Simulation summary

r2SCAN+rVV10 gives orthorhombic ScHf₃Zr₂CuTe₂ (space group Amm2, orthorhombic) a density of 9.54 g/cm^3, a signed distance to the hull of all other phases (positive above) of 34 meV atom⁻¹, a crystal binding energy relative to isolated atoms of 5.63 eV/atom and a density of states at the Fermi level of 0.59 per eV per atom.